Computed values

GGA-PBE gives Ni2In3(10-10) (P-3m1) (11.5 Å slab) a vacuum work function of 4.33 eV.
PBE+D3 predicts that a free-standing 2D crystal of SnSSe (Cm) (thickness 1 layer) (remark: doubtful) has an electron affinity (EA) of 5.20 eV.
GGA-PBEsol predicts that Al substituting for Fe in LaFe4P12 (Im-3) (25% Al) has a density of states N(E) averaged over approximately EF ± 0.4 eV of 0.174 states/eV per atom.
PET-OMAD-S (machine-learned potential) predicts that ReRu (R-3m) has an enthalpy of formation of 0.03 eV per atom.
GGA-PBEsol predicts that Si2CGe(010) (Cm) (5.1 Å slab) has a ⟨dNN⟩ of 1.997 angstrom, a film thickness measured between the outermost atomic centers of 4.575 angstrom and a minimum atomic pair distance r_min of 1.794 angstrom.
vdW-DF-C09 predicts that neutral V_Ga (site 3 of 4) in InGa4P5 (Cm) (30-atom host supercell) has a maximum site-projected spin moment of 0.237 μ_B.
PBEsol+D3 predicts that Ga4As3P (P-43m) has an enthalpy of formation of -0.34 eV per atom.
GGA-PBE gives Pb substituting for In (site 2 of 2) in InGa2N3 (P3m1) (1 in 6) (remark: doubtful) a net spin magnetic moment per cell of 0.125 μ_B and a maximum site-projected spin moment of 0.033 μ_B.
r2SCAN meta-GGA gives the (100) surface of CoNi2Si6 (I4/mmm) (3.8 Å film) a vacuum work function of 4.54 eV.
DFT-LDA predicts that a sheet of InGaS2 (P-3m1) (1 layer) (remark: doubtful) has an electron affinity (EA) of 4.87 eV.
GGA-PBEsol predicts that the (001) surface plane of maslovite (PtBiTe) (6.8 Å slab) has an electron affinity (EA) of 4.28 eV.
WC gives neutral P_i in Cu3PS4 (Pmn21) (32-atom host supercell) a net spin magnetic moment per cell of 0.977 μ_B and a maximum site-projected spin moment of 0.192 μ_B.